Fe₅PtCoNi₃ (#99), biaxially strained by +1.6% in the (001) plane by PBEsol+SOC → calculated E_gap 0.0 eV
ZrSe3 (P21/m), +0.8% uniaxial strain along [001] by HSE06+D3 → calculated E_gap 1.1 eV [experiment: unstrained ZrSe3 (ZrSe3 type, P21/m): optical gap = 1.25 eV]
Si₅Se₅S (#8), constrained to the Ge₅Se₅S lattice by r2SCAN (remark: doubtful: it relaxed to a cell whose proportions differ from the given one's by over 8%) → calculated E_gap 0.0 eV
ZrAlNi₆ (#123) by HISS → calculated E_gap 0.0 eV
Cr3Si-type Mo₃Pt by PBEsol+DMFT → calculated E_gap 0.0 eV [experiment: band gap = 0 eV (A15, a metal, no gap)]
Cs₂Lu₂Bi₂S (#139) by r2SCAN → calculated E_gap 0.0 eV
SnGeSeTe (#6), biaxially strained by -1.5% in the (001) plane by HSE06 → calculated E_gap 0.5 eV
Ni2AuCuIn8 (P422), +0.75% shear strain between [001] and [110] by HSE06 → calculated E_gap 0.0 eV